First-principles data

orthorhombic AgAlO2 (Pna2_1, No. 33) by DFT-r2SCAN -> largest shear thickness coupling k2 6.5 %, largest clamped film e31f 0.71 C/m², largest harvesting figure 7.1 GPa
rock-salt CrN (Fm-3m) by DFT-r2SCAN -> strongest Raman line efficiency 0 ×10⁻⁹ per cm per sr, total Raman efficiency 0 ×10⁻⁹ per cm per sr